Simulation summary

formula	system	functional	remark	result
Na on Ta's site in amorphous Ta50N32O18	mean over sites	PBEsol on r²SCAN geometries	not checked against measurements; a learned potential made the glass; some hops don't start from their lowest state; sites were chosen for an easy hop of the host's atom	vacancy binding energy, E_b, with a neighbouring Ta vacancy (positive if attractive) 0.14 eV
amorphous TaC with one Ta atom replaced by Ag	sample mean, one value per site	PBEsol on r²SCAN geometries	not checked against measurements; a learned potential made the glass; some hops differ from the host atom's; some hops don't start from their lowest state; sites were chosen for an easy hop of the host's atom	vacancy binding energy, E_b, with a neighbouring Ta vacancy (positive if attractive) 0.26 eV
W on Ta's site in amorphous Ta50C25N25	mean over sites	PBEsol on r²SCAN geometries	not checked against measurements; a learned potential made the glass; sites were chosen for an easy hop of the host's atom	vacancy binding energy, E_b, with a neighbouring Ta vacancy (positive if attractive) -0.12 eV; energy barrier for hopping into an adjacent Ta vacancy 1.56 eV; ΔE_a vs Ta self-diffusion, vacancy hop (barrier difference − binding) 0.35 eV
amorphous Ta40W35Si25 with one Ta atom replaced by Ag	sample mean, one value per site	r2SCAN	not checked against measurements; a learned potential made the glass; only 1 site gave a value; sites were chosen for an easy hop of the host's atom	vacancy binding energy, E_b, with a neighbouring Ta vacancy (positive if attractive) 0.27 eV; energy barrier for hopping into an adjacent Ta vacancy 0.34 eV; ΔE_a vs Ta self-diffusion, vacancy hop (barrier difference − binding) -0.40 eV
amorphous Ta40W35Si25 with one Ta atom replaced by Al	sample mean, one value per site	RPBE on r²SCAN geometries	not checked against measurements; a learned potential made the glass; only 2 sites gave a value; sites were chosen for an easy hop of the host's atom	vacancy binding energy, E_b, with a neighbouring Ta vacancy (positive if attractive) 0.06 eV; energy barrier for hopping into an adjacent Ta vacancy 0.08 eV; ΔE_a vs Ta self-diffusion, vacancy hop (barrier difference − binding) -0.82 eV
K on Ta's site in amorphous TaN	mean over sites	r2SCAN	not checked against measurements; a learned potential made the glass; some hops differ from the host atom's; some hops don't start from their lowest state; only 2 sites gave a value; sites were chosen for an easy hop of the host's atom	vacancy binding energy, E_b, with a neighbouring Ta vacancy (positive if attractive) 1.56 eV
Zn on Ta's site in amorphous Ta4N5	mean over sites	RPBE on r²SCAN geometries	not checked against measurements; a learned potential made the glass; only 2 sites gave a value; sites were chosen for an easy hop of the host's atom	vacancy binding energy, E_b, with a neighbouring Ta vacancy (positive if attractive) -0.07 eV
amorphous Ta4N5 with one Ta atom replaced by Cu	sample mean, one value per site	r2SCAN	not checked against measurements; a learned potential made the glass; some hops differ from the host atom's; only 2 sites gave a value; sites were chosen for an easy hop of the host's atom	vacancy binding energy, E_b, with a neighbouring Ta vacancy (positive if attractive) -0.54 eV
W on Ta's site in amorphous Ta4N	mean over sites	PBEsol on r²SCAN geometries	not checked against measurements; a learned potential made the glass; some hops differ from the host atom's; sites were chosen for an easy hop of the host's atom	vacancy binding energy, E_b, with a neighbouring Ta vacancy (positive if attractive) -0.18 eV; ΔE_a vs Ta self-diffusion, vacancy hop (barrier difference − binding) 0.62 eV
amorphous Ru37Ta37N26 with one Ta atom replaced by Al	sample mean, one value per site	r2SCAN	not checked against measurements; a learned potential made the glass; only 2 sites gave a value; sites were chosen for an easy hop of the host's atom	vacancy binding energy, E_b, with a neighbouring Ta vacancy (positive if attractive) 0.15 eV; energy barrier for hopping into an adjacent Ta vacancy 0.63 eV; ΔE_a vs Ta self-diffusion, vacancy hop (barrier difference − binding) -1.03 eV
amorphous Ru50Ta50 with one Ta atom replaced by Ir	sample mean, one value per site	PBEsol on r²SCAN geometries	not checked against measurements; a learned potential made the glass; only 1 site gave a value; sites were chosen for an easy hop of the host's atom	vacancy binding energy, E_b, with a neighbouring Ta vacancy (positive if attractive) -0.02 eV
amorphous Ta2N with one Ta atom replaced by K	sample mean, one value per site	PBEsol on r²SCAN geometries	not checked against measurements; a learned potential made the glass; some hops differ from the host atom's; only 1 site gave a value; sites were chosen for an easy hop of the host's atom	vacancy binding energy, E_b, with a neighbouring Ta vacancy (positive if attractive) 2.70 eV